First-principles data

Zr5Al3C in P63/mcm, r2SCAN structure
functional: LAK + Boltzmann transport with a constant mean free path
remark: the same calculation in r2SCAN missed its lab check; so anisotropic that a polycrystal's value can lie far from the mean
ordinary low-field Hall coefficient RH for B ∥ a at 295 K (negative for electrons): -5.23 ×10⁻¹⁰ m³/C
RH (ordinary, B → 0, B ∥ c, T = 295 K, negative if electron-like): 15.1 ×10⁻¹⁰ m³/C
295 K ordinary Hall coeff. (low field, avg. over directions, − for electrons, + for holes): 1.56 ×10⁻¹⁰ m³/C

RuLaGe3 in I4mm, r2SCAN structure
functional: r2SCAN + Boltzmann transport with a constant relaxation time
remark: this method missed its lab check on Hall coefficients for a constant mean free path
ordinary low-field Hall coefficient RH for B ∥ a at 295 K (negative for electrons): 2.15 ×10⁻¹⁰ m³/C
RH (ordinary, B → 0, B ∥ c, T = 295 K, negative if electron-like): 3.81 ×10⁻¹⁰ m³/C
295 K ordinary Hall coeff. (low field, avg. over directions, − for electrons, + for holes): 2.71 ×10⁻¹⁰ m³/C

lanthanum monoiodide (LaI) in P63/mmc, r2SCAN structure
functional: PBEsol + Boltzmann transport with a constant relaxation time
remark: the same calculation in r2SCAN missed its lab check on Hall coefficients for a constant mean free path; the structure isn't fully relaxed; without dispersion, so weakly bound layers or chains may lie too far apart; so anisotropic that a polycrystal's value can lie far from the mean
ordinary low-field Hall coefficient RH for B ∥ a at 295 K (negative for electrons): -10.7 ×10⁻¹⁰ m³/C
RH (ordinary, B → 0, B ∥ c, T = 295 K, negative if electron-like): -15.4 ×10⁻¹⁰ m³/C
295 K ordinary Hall coeff. (low field, avg. over directions, − for electrons, + for holes): -12.3 ×10⁻¹⁰ m³/C

AlPdCa in Pbcm, r2SCAN structure, axes c < a < b
functional: HSE06 + Boltzmann transport with a constant relaxation time
remark: the same calculation in r2SCAN missed its lab check on Hall coefficients for a constant mean free path; so anisotropic that a polycrystal's value can lie far from the mean
ordinary low-field Hall coefficient RH for B ∥ a at 295 K (negative for electrons): 0.083 ×10⁻¹⁰ m³/C
ordinary low-field Hall coefficient RH for B ∥ b at 295 K (negative for electrons): -6.89 ×10⁻¹⁰ m³/C
RH (ordinary, B → 0, B ∥ c, T = 295 K, negative if electron-like): -8.25 ×10⁻¹⁰ m³/C
295 K ordinary Hall coeff. (low field, avg. over directions, − for electrons, + for holes): -5.02 ×10⁻¹⁰ m³/C

PdLi2 in P6/mmm, r2SCAN structure
functional: r2SCAN + Boltzmann transport with a constant mean free path
remark: this method missed its lab check; the lattice has imaginary phonons at 295 K in one or more functionals; so anisotropic that a polycrystal's value can lie far from the mean
ordinary low-field Hall coefficient RH for B ∥ a at 295 K (negative for electrons): -1.66 ×10⁻¹⁰ m³/C
RH (ordinary, B → 0, B ∥ c, T = 295 K, negative if electron-like): -3.33 ×10⁻¹⁰ m³/C
295 K ordinary Hall coeff. (low field, avg. over directions, − for electrons, + for holes): -2.22 ×10⁻¹⁰ m³/C

C11b PdZr2, r2SCAN structure
functional: LAK + Boltzmann transport with a constant mean free path
remark: the same calculation in r2SCAN missed its lab check
ordinary low-field Hall coefficient RH for B ∥ a at 295 K (negative for electrons): 2.56 ×10⁻¹⁰ m³/C
RH (ordinary, B → 0, B ∥ c, T = 295 K, negative if electron-like): -0.867 ×10⁻¹⁰ m³/C
295 K ordinary Hall coeff. (low field, avg. over directions, − for electrons, + for holes): 1.41 ×10⁻¹⁰ m³/C

Ca2LiGe3 in Pnnm, r2SCAN structure, axes c < a < b
functional: r2SCAN + Boltzmann transport with a constant mean free path
remark: this method missed its lab check; so anisotropic that a polycrystal's value can lie far from the mean; numerically unsure, as it hardly conducts in one direction
ordinary low-field Hall coefficient RH for B ∥ a at 295 K (negative for electrons): 0.762 ×10⁻¹⁰ m³/C
ordinary low-field Hall coefficient RH for B ∥ b at 295 K (negative for electrons): 13.8 ×10⁻¹⁰ m³/C
RH (ordinary, B → 0, B ∥ c, T = 295 K, negative if electron-like): 13.7 ×10⁻¹⁰ m³/C
295 K ordinary Hall coeff. (low field, avg. over directions, − for electrons, + for holes): 9.41 ×10⁻¹⁰ m³/C

ZrNiSi in Pnma, r2SCAN structure, axes b < a < c
functional: LAK + Boltzmann transport with a constant relaxation time
remark: the same calculation in r2SCAN missed its lab check on Hall coefficients for a constant mean free path
ordinary low-field Hall coefficient RH for B ∥ a at 295 K (negative for electrons): -110 ×10⁻¹⁰ m³/C
ordinary low-field Hall coefficient RH for B ∥ b at 295 K (negative for electrons): 26.1 ×10⁻¹⁰ m³/C
RH (ordinary, B → 0, B ∥ c, T = 295 K, negative if electron-like): 67.2 ×10⁻¹⁰ m³/C
295 K ordinary Hall coeff. (low field, avg. over directions, − for electrons, + for holes): -5.42 ×10⁻¹⁰ m³/C

Au4Zr in Pnma, r2SCAN structure, axes b < a < c
functional: PBEsol + Boltzmann transport with a constant mean free path
remark: the same calculation in r2SCAN missed its lab check
ordinary low-field Hall coefficient RH for B ∥ a at 295 K (negative for electrons): -3.48 ×10⁻¹⁰ m³/C
ordinary low-field Hall coefficient RH for B ∥ b at 295 K (negative for electrons): -1.15 ×10⁻¹⁰ m³/C
RH (ordinary, B → 0, B ∥ c, T = 295 K, negative if electron-like): -1.23 ×10⁻¹⁰ m³/C
295 K ordinary Hall coeff. (low field, avg. over directions, − for electrons, + for holes): -1.96 ×10⁻¹⁰ m³/C

Rh3Ti in Pm-3m, r2SCAN structure
functional: LAK + Boltzmann transport with a constant mean free path
remark: the same calculation in r2SCAN missed its lab check
ordinary Hall coefficient R0 in the weak-field limit at 295 K (negative for electron-like carriers): 1.37 ×10⁻¹⁰ m³/C

L12 Pt3Y in Pm-3m, r2SCAN structure
functional: r2SCAN+SOC + Boltzmann transport with a constant mean free path
remark: the same calculation in r2SCAN missed its lab check
ordinary Hall coefficient R0 in the weak-field limit at 295 K (negative for electron-like carriers): 3.01 ×10⁻¹⁰ m³/C

YRe2 in P63/mmc, r2SCAN structure
functional: r2SCAN + Boltzmann transport with a constant relaxation time
remark: this method missed its lab check on Hall coefficients for a constant mean free path; the mean Hall coefficient's sign depends on the scattering that is assumed
ordinary low-field Hall coefficient RH for B ∥ a at 295 K (negative for electrons): 0.044 ×10⁻¹⁰ m³/C
RH (ordinary, B → 0, B ∥ c, T = 295 K, negative if electron-like): 6.86 ×10⁻¹⁰ m³/C
295 K ordinary Hall coeff. (low field, avg. over directions, − for electrons, + for holes): 2.32 ×10⁻¹⁰ m³/C

CuLaSi in P63/mmc, r2SCAN structure
functional: r2SCAN+SOC + Boltzmann transport with a constant relaxation time
remark: the same calculation in r2SCAN missed its lab check on Hall coefficients for a constant mean free path; the mean Hall coefficient's sign depends on the scattering that is assumed; so anisotropic that a polycrystal's value can lie far from the mean
ordinary low-field Hall coefficient RH for B ∥ a at 295 K (negative for electrons): 6.78 ×10⁻¹⁰ m³/C
RH (ordinary, B → 0, B ∥ c, T = 295 K, negative if electron-like): 23.3 ×10⁻¹⁰ m³/C
295 K ordinary Hall coeff. (low field, avg. over directions, − for electrons, + for holes): 12.3 ×10⁻¹⁰ m³/C

AuCu3-type Pd3Lu, r2SCAN structure
functional: LAK + Boltzmann transport with a constant relaxation time
remark: the same calculation in r2SCAN missed its lab check on Hall coefficients for a constant mean free path
ordinary Hall coefficient R0 in the weak-field limit at 295 K (negative for electron-like carriers): 1.12 ×10⁻¹⁰ m³/C

caesium graphite (CsC8) in P6/mmm, r2SCAN structure
functional: r2SCAN+SOC + Boltzmann transport with a constant relaxation time
remark: the same calculation in r2SCAN missed its lab check on Hall coefficients for a constant mean free path; so anisotropic that a polycrystal's value can lie far from the mean
ordinary low-field Hall coefficient RH for B ∥ a at 295 K (negative for electrons): -5.03 ×10⁻¹⁰ m³/C
RH (ordinary, B → 0, B ∥ c, T = 295 K, negative if electron-like): 2.55 ×10⁻¹⁰ m³/C
295 K ordinary Hall coeff. (low field, avg. over directions, − for electrons, + for holes): -2.50 ×10⁻¹⁰ m³/C

epsilon-Cu3Sn in Pmmn, r2SCAN structure, axes a < c < b
functional: HSE06 + Boltzmann transport with a constant mean free path
remark: the same calculation in r2SCAN missed its lab check
ordinary low-field Hall coefficient RH for B ∥ a at 295 K (negative for electrons): 1.01 ×10⁻¹⁰ m³/C
ordinary low-field Hall coefficient RH for B ∥ b at 295 K (negative for electrons): 0.983 ×10⁻¹⁰ m³/C
RH (ordinary, B → 0, B ∥ c, T = 295 K, negative if electron-like): 1.73 ×10⁻¹⁰ m³/C
295 K ordinary Hall coeff. (low field, avg. over directions, − for electrons, + for holes): 1.24 ×10⁻¹⁰ m³/C

GaPt3 in I4/mcm, r2SCAN structure
functional: LAK + Boltzmann transport with a constant relaxation time
remark: the same calculation in r2SCAN missed its lab check on Hall coefficients for a constant mean free path; the lattice has imaginary phonons at 295 K in one or more functionals; the mean Hall coefficient's sign depends on the scattering that is assumed
ordinary low-field Hall coefficient RH for B ∥ a at 295 K (negative for electrons): 0.371 ×10⁻¹⁰ m³/C
RH (ordinary, B → 0, B ∥ c, T = 295 K, negative if electron-like): 1.42 ×10⁻¹⁰ m³/C
295 K ordinary Hall coeff. (low field, avg. over directions, − for electrons, + for holes): 0.720 ×10⁻¹⁰ m³/C

SnNi3 in P63/mmc, r2SCAN structure
functional: LAK + Boltzmann transport with a constant mean free path
remark: the same calculation in r2SCAN missed its lab check; the mean Hall coefficient's sign depends on the scattering that is assumed; so anisotropic that a polycrystal's value can lie far from the mean
ordinary low-field Hall coefficient RH for B ∥ a at 295 K (negative for electrons): -2.95 ×10⁻¹⁰ m³/C
RH (ordinary, B → 0, B ∥ c, T = 295 K, negative if electron-like): 0.804 ×10⁻¹⁰ m³/C
295 K ordinary Hall coeff. (low field, avg. over directions, − for electrons, + for holes): -1.70 ×10⁻¹⁰ m³/C

Be5Sc in P6/mmm, r2SCAN structure
functional: LAK + Boltzmann transport with a constant mean free path
remark: the same calculation in r2SCAN missed its lab check
ordinary low-field Hall coefficient RH for B ∥ a at 295 K (negative for electrons): 2.36 ×10⁻¹⁰ m³/C
RH (ordinary, B → 0, B ∥ c, T = 295 K, negative if electron-like): 0.095 ×10⁻¹⁰ m³/C
295 K ordinary Hall coeff. (low field, avg. over directions, − for electrons, + for holes): 1.61 ×10⁻¹⁰ m³/C

fcc aluminium, r2SCAN structure
functional: PBEsol + Boltzmann transport with a constant mean free path
remark: the same calculation in r2SCAN missed its lab check
ordinary Hall coefficient R0 in the weak-field limit at 295 K (negative for electron-like carriers): -0.409 ×10⁻¹⁰ m³/C

RuHfSi in Ima2, r2SCAN structure, axes c < a < b
functional: LAK + Boltzmann transport with a constant relaxation time
remark: the same calculation in r2SCAN missed its lab check on Hall coefficients for a constant mean free path; so anisotropic that a polycrystal's value can lie far from the mean
ordinary low-field Hall coefficient RH for B ∥ a at 295 K (negative for electrons): 4.92 ×10⁻¹⁰ m³/C
ordinary low-field Hall coefficient RH for B ∥ b at 295 K (negative for electrons): 5.48 ×10⁻¹⁰ m³/C
RH (ordinary, B → 0, B ∥ c, T = 295 K, negative if electron-like): -3.76 ×10⁻¹⁰ m³/C
295 K ordinary Hall coeff. (low field, avg. over directions, − for electrons, + for holes): 2.21 ×10⁻¹⁰ m³/C

IrTiSi in Pnma, r2SCAN structure, axes b < a < c
functional: PBEsol + Boltzmann transport with a constant mean free path
remark: the same calculation in r2SCAN missed its lab check; a component's sign depends on the scattering that is assumed
ordinary low-field Hall coefficient RH for B ∥ a at 295 K (negative for electrons): -1.34 ×10⁻¹⁰ m³/C
ordinary low-field Hall coefficient RH for B ∥ b at 295 K (negative for electrons): 0.612 ×10⁻¹⁰ m³/C
RH (ordinary, B → 0, B ∥ c, T = 295 K, negative if electron-like): -0.275 ×10⁻¹⁰ m³/C
295 K ordinary Hall coeff. (low field, avg. over directions, − for electrons, + for holes): -0.335 ×10⁻¹⁰ m³/C

Sn2CuLi2 in I41/amd, r2SCAN structure
functional: r2SCAN + Boltzmann transport with a constant relaxation time
remark: this method missed its lab check on Hall coefficients for a constant mean free path
ordinary low-field Hall coefficient RH for B ∥ a at 295 K (negative for electrons): 3.84 ×10⁻¹⁰ m³/C
RH (ordinary, B → 0, B ∥ c, T = 295 K, negative if electron-like): 1.98 ×10⁻¹⁰ m³/C
295 K ordinary Hall coeff. (low field, avg. over directions, − for electrons, + for holes): 3.22 ×10⁻¹⁰ m³/C

Ir4Si5 in P21/m, r2SCAN structure, axes b < a < c
functional: HSE06 + Boltzmann transport with a constant mean free path
remark: the same calculation in r2SCAN missed its lab check; so anisotropic that a polycrystal's value can lie far from the mean
295 K ordinary Hall coeff. (low field, avg. over directions, − for electrons, + for holes): -5.70 ×10⁻¹⁰ m³/C